Computed values

Calculations on thermal ALD of NiSi on Ni/Si-terminated NiSi(111) from Ni(CH2CHCH2)Cp, then SiHCl3, then H2 (doses: 10 Pa for 2 s then 100 Pa for 10 s then 100 Pa for 10 s, with 5 s purges) with a mean-field microkinetic model on RPBE//rev-vdW-DF2 (worse than guessing on published processes) (remark: this model missed its lab check; the model has no sink for the precursor's carbon, so any that stays limits growth; some by-products' volatility is assumed; no growth of NiSi; that may be false, as this functional puts deposition too far uphill; a gap in growth may be false, as a full layer can jam in the model) yield a net Ni GPC at 400 °C of 0.00 atoms/nm² and a net Si GPC at 400 °C of 0.00 atoms/nm².
With ωB97M-V//ωB97X-D3(BJ), we obtain for the gas-phase dissociative electron attachment e⁻ + NEt → H2CN + CH3⁻ (parent molecule: ethylnitrene) (remark: not checked against measurements) a 0 K thermochemical threshold energy of 0.91 eV.
Calculations on interstitial Cl in amorphous In-Ga-Zn oxide (In:Ga:Zn = 1:2:1) (at a site where it rests at charge -1 as a chloride ion, with Cl bonded to Zn at 2.27 Å, Zn at 2.67 Å, Fermi level at the conduction band minimum, against ½Cl2) with HISS (remark: a learned potential made the glass; not checked against measurements; one site in one model) yield a charged-state formation energy (q = -1) of -1.14 eV.
With RPBE, we obtain for Al at the Ru(0001)/TiN(111) coincidence interface with Ti-terminated TiN (solute coverage 1 atom per 1.01 nm², 16:13 coincidence cell, 13.9° rotation, TiN strained 0.3% and 0.3%) (remark: the same calculation in r2SCAN missed its lab check; an idealized interface, with no sites tried inside the TiN; the conductor would break within itself first) a Rice-Wang ΔW<sub>sep</sub> per solute, solute retained on the cleaved Ru surface (< 0 embrittling) of -0.65 eV.
Calculations on a Zn atom (neighbours O at 1.96, 2.08 and 2.12 Å; H at 1.62 Å; nearest metal Zn at 2.88 Å; 1.62 Å from the defect) at an O vacancy holding one H (charge -1; as H on metal; the missing O was bonded to 1 In, 1 Ga and 1 Zn; nearest metals Ga at 1.4 Å, In at 1.7 Å, Zn at 2.2 Å, Zn at 3.3 Å and In at 3.5 Å) in InGaZnO<sub>4</sub> (amorphous) with r²SCAN (remark: such values missed their lab check; a learned potential made the glass; metals trap two of the electrons, and in HSE06 such forms are almost never as stable as charge +1) yield a ⁶⁷Zn quadrupole coupling C_Q (eQV_zz/h) of 21.3 MHz and an electric field gradient asymmetry parameter of 0.12.
Calculations on the gas-phase dissociative ionization e⁻ + WMe → W + CH3⁺ + 2 e⁻ with ωB97M-V//ωB97X-D3(BJ) (remark: not checked against measurements; a ground state's spin is unsure) yield a 0 K thermochemical threshold energy of 12.44 eV.
With CCSD(T)//ωB97X-D3(BJ), we obtain for the gas-phase dissociative ionization e⁻ + AlHMe → AlMe + H⁺ + 2 e⁻ (remark: not checked against measurements) a 0 K thermochemical threshold energy of 15.53 eV.
With rev-vdW-DF2//r2SCAN+rVV10, we obtain for the etch step (*Si)GeCl3 → *SiCl + GeCl2(g) (GeCl2 leaving; once the site has reacted with 2 Cl2; Ge in place of the reacting Si atom) on Si(100)-(2×1):Cl with one Cl on each dimer atom (in-plane supercell area: 1.18 nm2) (remark: r2SCAN+rVV10 missed its lab check on barriers; includes the strain of a crowded layer) an activation energy from an intermediate of 0.26 eV, an E<sub>a</sub>,rev (from the adsorbed products) of 1.00 eV and an overall barrier height with desorption, max(E<sub>j</sub> − E<sub>i</sub>) for state j after state i of 0.32 eV.